First-principles data

According to r2SCAN, an In atom (with a share of the trapped electrons; neighbours O at 2.17, 2.22 and 2.23 Å; nearest metal Zn at 2.58 Å; 1.42 Å from the defect) at an O vacancy holding one H (charge -1; as H on metal; the missing O was bonded to 1 In and 3 Zn; nearest metals In at 1.4 Å, Zn at 2.2 Å, Zn at 2.4 Å, Zn at 3.0 Å and In at 3.2 Å) in InGaZnO4 (amorphous) (remark: such values missed their lab check, which had only other elements; a learned potential made the glass; metals trap two of the electrons, and in HSE06 such forms are almost never as stable as charge +1; includes a lasting rearrangement of the glass) has a C_Q(¹¹⁵In) of -284 MHz and a quadrupolar asymmetry of 0.45.
According to r2SCAN, an In atom (bonded to 6 O; 3.58 Å from the defect) at an O vacancy (charge +2; the missing O was bonded to 4 In; nearest metals In at 2.3 Å, In at 2.4 Å, In at 2.5 Å, In at 2.6 Å and In at 3.6 Å) in amorphous 3:1:1 indium-gallium-zinc oxide (remark: such values missed their lab check, which had only other elements; a learned potential made the glass; the sign means little, as η is near 1) has a C_Q(¹¹⁵In) of -126 MHz and a quadrupolar asymmetry of 0.95.
According to HSE06 on r²SCAN geometries, an In atom (bonded to 5 O at 2.02 to 2.47 Å) in In2O3 (amorphous) (non-defective cell, melt-quench realization 2) (remark: such values missed their lab check, which had only other elements; a learned potential made the glass) has a C_Q(¹¹⁵In) of -412 MHz.